According to binary-encounter-Bethe (BEB) theory on Hartree-Fock orbitals with an ωB97M-V threshold, gaseous AsH(NHMe)2 (name: bis(methylamino)arsine) (remark: not checked against measurements) has a total electron-impact ionization cross section at 10 eV of 0.257 Å², a total electron-impact ionization cross section at 12 eV of 0.980 Å², a total electron-impact ionization cross section at 15 eV of 2.35 Å², a total electron-impact ionization cross section at 20 eV of 5.35 Å², a total electron-impact ionization cross section at 30 eV of 9.87 Å² and a total electron-impact ionization cross section at 50 eV of 13.6 Å².
At the r2SCAN+rVV10 level, monolayer GeSe in the SnS structure (at +2% strain along the armchair axis with the other axis held, in a form with the polar displacement turned along the zigzag axis, on the polar form's lattice) (remark: not checked against measurements; the gap closes away from the polar form, so it's sensitive to the k-mesh) shows an energy relative to the polar form of 640.37 meV per 4-atom cell.